Cd5 Mg1 S5 Se1 (P31m) | r2SCAN meta-GGA | mean atomic volume 25.5 Å3/atom
Cd3 Pd1 (Pm-3m), substitutional Pt impurity at the Pd site (PtPd), 1 in 8 | DFT (PBEsol) | a-axis lattice constant 4.169 Å | ⟨dNN⟩ (dopant site, 12-fold coordination) 2.947 Å | lattice volume change on a per-atom basis 0.078 %
D024 HfPd3, (0001) surface, 11.6 Å film | DFT (PBE) | mean nearest-neighbor separation 2.742 Å | slab thickness between the outermost nuclei 9.289 Å | minimum distance between any two atoms 2.709 Å
Hf3 N4 Zr1 (C2/m), (010) surface, 8.0 Å film | r2SCAN meta-GGA | surface energy per unit area 2.93 J m-2
AuCuSn2 (P-3m1) | DFT (PBE) | E_form -0.12 eV/atom
Ge4 Ta1 W1 (Cmmm) | DFT (PBEsol) | theoretical band gap Eg 0.00 eV
Al1 In2 N4 Sc1 (Cmmm) | DFT (PBE) (remark: doubtful: the cell's symmetry or starting geometry may have kept it from a lower structure) | mean nearest-neighbor separation 2.201 Å | mean separation ⟨d⟩ between aluminum and its 6 closest neighbors 2.236 Å
Al3 As1 In2 P4 (R3m), (11-20) surface, 8.0 Å film | PET-OMat-S+D3(BJ) (machine-learned potential) | surface energy per unit area 0.91 J m-2